According to PBEsol, As on a lattice site neighboring a single vacancy (AsSi–VSi) in c-silicon (in the energetically most favorable arrangement on its migration route) (remark: the same calculation in r2SCAN missed its lab check) has a relaxation volume (charge -1, Fermi level at the valence band top) of -19.2 Å³ and a relaxation volume (charge -1, Fermi level at the conduction band bottom) of -16.2 Å³.